Calculated properties

| compound | symmetry | case | method | volume [Å³/atom] |
|---|---|---|---|---|
| Pd3AgCu2 | P-3m1 | - | optB88-vdW | 15 |
| CaZrHf2O7 | C2 | - | PET-MAD-S 1.6 (machine-learned potential) | 15 |
| LiCuIn2TeSe3 | Cm | - | HSE06 | 27 |
| H2HgNCl | Pmma | -0.5% uniaxial strain along [010] | r²SCAN+D3(BJ) | 15 |
| MgTiCuZn | F-43m | - | SCAN | 15 |
| In4Al2P3Sb3 | P3m1 | +1.6% uniaxial strain along [11-20] | r2SCAN | 29 |
| Y2Zr2ZnCd3 | I4mm | - | PET-MAD-S 1.6 (machine-learned potential) | 23 |
| TiTaGe | I4/mmm | - | AM05 | 17 |